crystal & space group & functional & calculated E$_g$ [eV] \\
\hline
GeSi$_2$ & Imma & r²SCAN & 0.65 \\